First-principles data

loss of one H atom from adsorbed CH3CH2CH2C to the W(110) surface, leaving CH3CH2CHC* and H* / harmonic transition-state theory on r²SCAN+rVV10//rev-vdW-DF2 (remark: the same calculation in rev-vdW-DF2 missed its lab check on barriers) / log10 of the forward rate constant in s⁻¹ (200 °C) 9.4 / log10 of the forward rate constant in s⁻¹ (300 °C) 10.0 / log10 of the forward rate constant in s⁻¹ (400 °C) 10.4 / log10 of the backward rate constant in s⁻¹ (300 °C, per site at unit coverages) 6.5
interstitial oxygen in amorphous InGaZnO4 quenched at 270 K/ps, mean across sites / DD-PBE0 (remark: a learned potential made the glass; not checked against measurements, and a related check on crystals missed) / transition level below conduction band (0/-2) 1.46 eV / transition level above valence band (0/-2) 1.99 eV
bare Si(100), with buckled dimers (p(2×2)), surface Si atom (bonded to 3 Si, and to W of the adsorbate; 0.3 Å below the adsorbate-free surface's top heavy atom) beside reacted WOCl4 (split into Cl2OW (on Si) and 2 × Cl (on Si)), coverage 0.85 per nm² / r²SCAN+rVV10 (remark: other products may be lower) / shortest bond length Si-Si 2.36 Å / longest bond length Si-Si 2.55 Å / bond length Si-W (to the adsorbate) 2.33 Å
amorphous SiO2 with 4.1 OH per nm², reaction O-H* + RuO4 → O-RuO3(OH)* at a full inhibitor layer of (dimethylamino)trimethylsilane (bound by SiMe3(NMe2) + H* → SiC3H9* + C2H7N; 2.8 per nm²), less one molecule per cell,, 1.45 nm² cell, gas at 10 Pa / transition-state theory on HSE06-D3(BJ)//r²SCAN+rVV10 (remark: not checked against measurements; its electronic state is in doubt; one patch of a glass that a learned potential made; the product can fall back, so it assumes a further step that takes 1 s; the slab has a lower form; with estimated vibrations) / log10 of the net rate per site in s⁻¹, ignoring competing reactions (150 °C) -22.2 / log10 of the net rate per site in s⁻¹, ignoring competing reactions (250 °C) -20.3 / log10 of the net rate per site in s⁻¹, ignoring competing reactions (350 °C) -19.0